DFT results

NiIn5V6O24 in P-1 was studied in r2SCAN+U (remark: the magnetic order is undecided), where its maximum atomic magnetic moment μ_max equals 1.07 Bohr magnetons, its saturation magnetisation μ_0M_s equals 0.02 T and its energy change from FM to the most stable non-FM ordering equals -1 meV per magnetic atom.